DFT results

Within LDA (VWN), hexagonal AlBN2 in No. 187 (external pressure of 6 GPa) is found to have a mean electron mass of 0.52 electron masses. orthorhombic GaAl4P5 in No. 44 was studied in DFT (LDA) (remark: doubtful), where its mean electron mass equals 0.32 electron masses. Within GLLB-SC, tetragonal PbTiO3 in P4mm (+1.5% uniaxial strain along [110]) (remark: doubtful) is found to have a mean electron mass of 1.26 electron masses. Within DFT-PBEsol, orthorhombic Sr3NAs in No. 62 is found to have a mean electron mass of 0.13 electron masses. hexagonal In2PI in No. 187 was studied in PBE+D2 (remark: doubtful), where its mean electron mass equals 1.58 electron masses. Within DFT-PBE, rhombohedral ScAlO3 in No. 161 ((0001) plane strained biaxially by +2%) (remark: doubtful) is found to have a mean electron mass of 3.51 electron masses. Within r²SCAN+D3(BJ)-ATM, Ba3ZrTi2O9 in Amm2 (-1% biaxial strain in the (001) plane) is found to have a mean electron mass of 0.69 electron masses. Within DFT (LDA), orthorhombic GeSiO4 in No. 65 ((001) plane strained biaxially by +1%) is found to have a mean electron mass of 0.39 electron masses. Within DFT-PBEsol, tetragonal Al4PSbAs2 in No. 82 ((110) plane strained biaxially by +0.8%) (remark: doubtful) is found to have a mean electron mass of 0.28 electron masses. Within r²SCAN+D4, trigonal Cd3H4O5 in No. 164 is found to have a mean electron mass of 0.28 electron masses. CsCl-type RbBr in No. 221 ([110] axis strained uniaxially by +2.25%) was studied in DFT-PBEsol, where its mean electron mass equals 0.31 electron masses. triclinic Zr2Br5Cl3 in No. 1 ((010) plane strained biaxially by -2.4%) was studied in GLLB-SC (remark: doubtful), where its mean electron mass equals 2.83 electron masses. hexagonal W3MoS8 in No. 187 was studied in PBE+D3(BJ), where its mean electron mass equals 0.56 electron masses. monoclinic HgZn5Te6 in No. 8 ((100) plane strained biaxially by -3%) was studied in DFT (r2SCAN), where its mean electron mass equals 0.10 electron masses. cubic TiRuTe in No. 216 ((111) plane strained biaxially by +4.5%) was studied in DFT (r2SCAN) (remark: doubtful), where its mean electron mass equals 0.72 electron masses. Within DFT-PBEsol, monoclinic TaNbO5 in No. 6 ((001) plane strained biaxially by +1.5%) (remark: doubtful) is found to have a mean electron mass of 0.43 electron masses. Within DFT-PBE, Mg3Zn3S5Se in P3m1 (-1.5% uniaxial strain along [11-20]) is found to have a mean electron mass of 0.20 electron masses. Within PBE+D3(BJ), monoclinic In3Se2S in No. 8 is found to have a mean electron mass of 0.09 electron masses. Within SCAN, orthorhombic Ta2O5 in No. 65 ((001) plane strained biaxially by +1.6%) (remark: doubtful) is found to have a mean electron mass of 0.42 electron masses. BaMgC2O6 in R-3m (+2.25% biaxial strain in the (10-10) plane, other dimensions held) was studied in DFT (r2SCAN), where its mean electron mass equals 0.91 electron masses. Within DFT (LDA), monoclinic GeSiN2O in No. 8 ([100] axis strained uniaxially by -0.5%) is found to have a mean electron mass of 0.59 electron masses. Within WC, rhombohedral YGaN2 in No. 166 is found to have a mean electron mass of 0.41 electron masses. Within DFT-PBE, orthorhombic Ta3N5 in No. 63 ((001) plane strained biaxially by +1.6%) is found to have a mean electron mass of 0.45 electron masses. BaSrZr2O6 in P4/mmm (+4.5% shear strain between [100] and [001]) was studied in DFT-PBEsol, where its mean electron mass equals 0.49 electron masses.